Simulation summary

Q: What does r2SCAN meta-GGA give for BrF3Li4 [P-62c]?
A: The magnetic moment is 0.00 μB/atom.

Q: What does r2SCAN meta-GGA give for La2O6TiV [R-3]?
A: The magnetic moment is 0.00 μB/atom.